## Ba3SrIn4O10 [P1]
GGA-PBE results
alloy formation enthalpy from the Ima2 parent compounds Ba2In2O5 and Sr2In2O5: 1.787 meV per atom

## BaSrIn2O5 [Cm]
LDA results
remark: doubtful: it includes the strain energy of another functional's geometry
alloy formation enthalpy from the Ima2 parent compounds Ba2In2O5 and Sr2In2O5: 10.77 meV per atom